r2SCAN+U, Reuss's bound at 300 K gives Li$_{2}$MnO$_{6}$Te in P-31c a B$_{Reuss}$ at 300 K at the r2SCAN+U level of 70 GPa.